clean Ru(10$\bar{1}$0), reaction BuSH → C4H9S* + H* (by C-H scission; BuSH = butanethiol), slab cell with a surface area of 0.92 nm² / r2SCAN+rVV10 (remark: its electronic state is in doubt; r2SCAN+rVV10's magnetism here may be an artefact) / C–H separation at the saddle point for the bond that breaks: 1.53 angstrom / minimum possible magnitude of the transition state's imaginary frequency: 957 cm⁻¹